formula  symmetry  system  method  remark  energy of substitution [eV]
2H-WS2  P63/mmc  Fe substituting for W, 1 in 8  r2SCAN+rVV10  -  3.07
PdCoIr₂Si₈  Cmmm, orthorhombic  substitutional Fe impurity at the Ir site (Fe_Ir), 1 in 4  r2SCAN  -  1.30
MoNiSi  F-43m  Cu substituting for Ni, 1 in 8  rSCAN  doubtful: it includes the strain energy of another functional's geometry  1.53
Ga₂AlAs₃  P6₃mc, hexagonal  substitutional In impurity at the Ga site (In_Ga) (site 2 of 2), 1 in 12  SevenNet-0 (machine-learned potential)  -  0.33
SnSi₄C₅  P3m1, trigonal  substitutional As impurity at the C site (As_C) (site 1 of 5), 1 in 20  SevenNet-l3i5 (machine-learned potential)  -  1.02
CdZn3SO3  Pm  Ag substituting for Cd, under +1.5% of biaxial strain in the (001) plane (on the ordered crystal's own axes), 1 in 4  r2SCAN+D4  doubtful: it includes the strain energy of another functional's geometry  2.55
NaLiGaH₂  I4mm, tetragonal  substitutional Zn impurity at the Ga site (Zn_Ga), 1 in 5  PBE+D4  doubtful: it includes the strain energy of another functional's geometry  0.18
ZrTiH₄  C2/m, monoclinic  substitutional Hf impurity at the Zr site (Hf_Zr), 1 in 4  MS2  doubtful: it includes the strain energy of another functional's geometry  0.22
ScPb₂TaO₆  Pmm2, orthorhombic  substitutional Sn impurity at the Pb site (Sn_Pb), 1 in 8  PET-OMAD-S (machine-learned potential)  -  0.08
NbMoN₂  Pmm2, orthorhombic  substitutional W impurity at the Nb site (W_Nb), 1 in 8  r2SCAN+SOC  doubtful: it includes the strain energy of another functional's geometry  2.33
InAlP₂  P1, triclinic  substitutional Sn impurity at the Al site (Sn_Al) (site 4 of 4), 1 in 8  PBE  doubtful  1.95
La4Se3S  Pm-3m  I substituting for S, 1 in 4  r2SCAN  -  2.18